| crystal | system | theory | remark | e²qQ/h of ⁴⁷Ti [MHz] |
|---|---|---|---|---|
| anatase (TiO2) | Ni-for-Ti substitution (Ni_Ti), charge +1, spin 1/2, about Cs symmetry, nucleus: Ti with 6 O at 1.93 to 1.98 Å, 5.55 Å from the atom with the most spin | PBEsol on HSE06 geometries | not checked against measurements; a lower, rearranged state exists | 7.45 |
| w-AlN | complex formed by a Ti-for-Al substitution and a Li-for-Al substitution (Ti_Al–Li_Al), charge -2, spin 1/2, about Cs symmetry, nucleus: Ti with 4 N at 1.86 to 2.16 Å, part of the defect and with the most spin | DD-PBE0 on HSE06 geometries | not checked against measurements | 26.1 |